Calculated properties

- (111) RuIr3 surface (#221), 4.4-Å-thick slab: r²SCAN+SOC (remark: doubtful) density of states within about 0.2 eV of the Fermi level 1.528 states/eV per atom